Calculated properties

Task: estimate the GGA-PBEsol result for monoclinic CdHg2S4Zn in Pm (2 + 2 superlattice).
Answer: mean distance from Cd to its 4 nearest neighbours 2.510 Å and mean distance from Zn to its 4 nearest neighbours 2.365 Å